[DD-RSH-CAM, as a correction to r2SCAN] Cs2 Li4 S1 Se2 (001) (I4/mmm): DD-RSH-CAM ionization potential of the most stable surface = 2.72 eV, depth of the DD-RSH-CAM conduction band minimum below the vacuum level = -1.66 eV